* trimolybdenum silicide (Pm-3n, #223), Ag_{Si} center: r²SCAN q_Bader(Ag) -0.74 e, atomic magnetic moment of silver 0 μ_B, V_rel 4.8 Å3, nearest Ag–Mo separation 2.78 angstrom
* Ag on Pd's site in amorphous Pd80Si20, mean over sites: r²SCAN (remark: a learned potential made the glass) QTAIM charge of Ag 0.08 e, QTAIM atomic volume of Ag 15.3 Å3, on-site magnetic moment of Ag 0 μ_B, distance between Ag and the closest atom 2.61 angstrom